DFT results

compound; symmetry; system; theory; remark; result
FePt₄Pd intermetallic; P4/mmm, no. 123; (110) surface, thickness t = 5.8 Å; DFT-PBEsol; -; calculated energy band gap 0.00 eV
Sc₈Ag₄Zn₃Cd intermetallic; Fmm2, no. 42; -; DFT-r2SCAN; -; "average DOS within approximately ±0.4 eV of the Fermi level 0.796 states/eV per atom; excess enthalpy over a mechanical mixture of Pmma Sc₂AgZn and Pmma Sc₂AgCd 6.360 meV per atom"
TaRhGe; Pnma; -; DFT-PBEsol; -; atomic volume 15.1 A^3/atom
PtAuBi₂ intermetallic; R3̄m, no. 166; (112̄0) surface, thickness t = 8.0 Å; DFT-r2SCAN; -; average DOS within approximately ±0.2 eV of the Fermi level 0.502 states/eV per atom
Cu₃AgAl₃ intermetallic; P1, no. 1; -; EAM (force field); -; bulk modulus 115 GPa
MgPtPdAl intermetallic; F4̄3m, no. 216; (110) surface, thickness t = 17.4 Å; HISS; doubtful: it includes the strain energy of another functional's geometry; γ_surf 1.23 J m-2
Ir₃RhAl₆ intermetallic; P3m1, no. 156; neutral vacancy on the Al sublattice (site 3 of 6), supercell of 30 atoms; TPSS; -; average DOS within approximately ±0.4 eV of the Fermi level 0.420 states/eV per atom
barium calcium aluminum phosphide (Ba₂CaAl₂P₄); P1̄, no. 2; Sc-on-Ca substitution, 1 out of 4; DFT-HSE06; -; substitutional energy 0.03 eV
Au5Ag2; C2/c; (001) surface, 14.9 Å film; MACE-MPA-0 (machine-learned potential); -; γ_surf 0.86 J m-2
lanthanum palladium platinum germanide (La₃PdPtGe₄); Cm, no. 8; -; TASK; -; average DOS within approximately ±0.4 eV of the Fermi level 0.410 states/eV per atom
cadmium(II) sulfide; R3m, no. 160; (112̄0) surface, thickness t = 10.3 Å; DFT-HSE06; -; γ_surf 0.39 J m-2
Ni2H; P-3m1; neutral C interstitial, 27-atom cell, Ni-rich; DFT (LDA); doubtful: it includes the strain energy of another functional's geometry; formation energy -0.15 eV